First-principles data

Task: estimate the DFT-r2SCAN result for rhombohedral Fe<sub>3</sub>GaGeTe<sub>3</sub> in R3m, #160.
Answer: compression modulus 32 GPa

Task: estimate the DFT-r2SCAN result for tetragonal CrF<sub>2</sub> in P4<sub>2</sub>/mnm, #136.
Answer: compression modulus 50 GPa

Task: estimate the DFT-r2SCAN result for hexagonal TlScS<sub>2</sub> in P6<sub>3</sub>/mmc, #194.
Answer: compression modulus 56 GPa

Q: What does DFT-r2SCAN give for Hf2Ni2GaSb in I-42d?
A: The compression modulus is 143 GPa.

Task: estimate the DFT-r2SCAN result for monoclinic ZnSc<sub>8</sub>Ti<sub>9</sub>N<sub>18</sub> in C2/m, #12.
Answer: compression modulus 250 GPa

Task: estimate the r²SCAN+rVV10 result for In3AsS3 in Cm.
Answer: compression modulus 32 GPa

Q: What does DFT-r2SCAN give for Mg2InH in P4/nmm?
A: The compression modulus is 48 GPa.

Q: What does DFT-r2SCAN give for orthorhombic RbMnN<sub>2</sub> in Cmce, #64?
A: The compression modulus is 44 GPa.